Simulation summary

We ran DFT-r2SCAN on tetragonal Al2PAs (space group P-4m2, #115) (under an applied pressure of 4 GPa) and found that its volume per atom is 20.7 Å³/atom.
We ran DFT (LDA) on tetragonal TaPt (space group P4/nmm, #129) and found that its D(E) averaged from about 0.2 eV below to about 0.2 eV above EF is 0.479 states/eV per atom and its Fermi velocity averaged over the Fermi surface is 5.511 10⁵ m/s.